Calculated properties

| Compound | Symmetry | Method | Result |
|---|---|---|---|
| ordered Ga0.5Al0.5As | Pmc2_1 | DFT-PBEsol | electron effective mass 0.08 m_e |
| vanadium disulfide | I-42d | MACE-MPA-0 (machine-learned potential) | formation energy -0.6 eV/atom |